DFT results

| Formula | Symmetry | System | Theory | Remark | Result |
|---|---|---|---|---|---|
| Nb4GaSb2 | I4/mcm | (101) surface, 8.9 Å film | HSE06 | - | calculated band-gap energy 0.00 eV |
| phenacite-type Ge3N4 | - | Zn_Ge center, 1/18 substitution | SOGGA | doubtful: it includes the strain energy of another functional's geometry | substitution energy 3.66 eV |
| trigonal PtSTe3Ti | P3m1 | N_S center, 1/4 substitution | LDA | doubtful: it includes the strain energy of another functional's geometry | substitution energy 0.12 eV |
| monoclinic ordered RhAs0.5Sb0.5 (001) surface | P21/c | 8.7 Å thick | PBEsol | - | work function Φ 4.69 eV |